K2NiF4-type Ba2ZrO4 | HSE06 hybrid DFT | E_form -3.2 eV per atom
Hf2S (space group #194) | r2SCAN+rVV10 | E_form -1.2 eV per atom